formula; space group; functional; shear modulus (Hill average) [GPa]; Young's modulus (Hill average) [GPa]; Poisson's ratio (Hill average); longitudinal speed of sound in a polycrystal [km/s]; transverse speed of sound in a polycrystal [km/s]; elastic Debye temperature [K]
Y4SnPTe2; No. 10; SevenNet-0 (machine-learned potential); 26.37; 69.41; 0.316; 4.175; 2.165; 237.4